Simulation summary

Crystal, Space group, Method, Remark, Highest-frequency Γ mode without LO–TO splitting [cm^-1]
WMoSi4 (tungsten molybdenum silicide), Cmmm, DFT-PBE, without LO-TO splitting, 429
O3SiZn, C2/m, MACE-MPA-0 (machine-learned potential), without LO-TO splitting, 868
YAgF4, R-3m, SevenNet-l3i5 (machine-learned potential), without LO-TO splitting, 421
PbSn4, I-4m2, DFT-PBEsol, without LO-TO splitting, 175
Al3P2As, Imm2, DFT (LDA), without LO-TO splitting, 437
AsCdIZn, R3m, DFT-PBEsol, without LO-TO splitting, 254
AlClCuN, P3m1, DFT-PBE, without LO-TO splitting, 679
Ta3Ge5Si, C2, PET-OMAD-S (machine-learned potential), without LO-TO splitting, 350